{"formula": "wurtzite GaN", "sg": "P6₃mc, hexagonal", "case": "F-Mn pair (Fᵢ–Mn_Ga), charge +2, spin 1/2, about Cs symmetry, nucleus: Ga with 4 N at 1.93 to 1.99 Å, 3.19 Å from the atom with the most spin, mean of 2 alike", "xc": "PBEsol on HSE06 geometries", "remark": "may be spin-contaminated; the sign means little, as η is near 1", "CQ(⁶⁹Ga) [MHz]": 12.2}